formula	symmetry	case	functional	result
Li2Nb4O11	No. 15	-	r²SCAN	crystal density 4.54 g/cm3; energy relative to competing phases 47 meV/atom; crystal binding energy relative to isolated atoms 6.33 eV atom⁻¹
ZnAl2SiN4	No. 82	-	r²SCAN	net spin moment 0.00 μB per atom
Ag4AuGa3(SO4)8	No. 2	-	r²SCAN	net spin moment 0.00 μB per atom
K2HfO3	No. 71	-	r2SCAN+rVV10	average volume per atom 14.8 Å^3/atom
Ca7Pb2Ge7F48	R3	-	r²SCAN	STH binding energy 1.47 eV; separation between the STH level and the top of the valence band 3.11 eV
HgW4S8	No. 38	-	r²SCAN	compression modulus 27 GPa
GdAs31Te16Se32	No. 8	-	r2SCAN+rVV10	crystal density 5.60 g/cm3; energy relative to competing phases 17 meV/atom; crystal binding energy relative to isolated atoms 2.96 eV atom⁻¹
Mn2Rh3Bi	No. 164	H interstitial (H_i)	r²SCAN	binding energy Eb of one inserted H atom -0.35 eV; excess volume of the cell with one added H atom over the pristine cell 1.3 Å³; change in total magnetization of the cell upon insertion of one H atom -4.06 μB; drop in the cell's total magnetization with one H atom added 4.06 μB
Be2Si3CN4	No. 4	-	HSE	calculated direct gap Eg^dir 5.16 eV; crystal density 3.25 g/cm3; energy relative to competing phases 34 meV/atom
Tc3Ge2As	No. 62	-	r2SCAN+rVV10	average volume per atom 15.1 Å^3/atom
magnesium arsenate	No. 14	-	r²SCAN	net spin moment 0.00 μB per atom
Hf2SiAs3	P-4m2	-	r2SCAN+rVV10	calculated energy gap 0.00 eV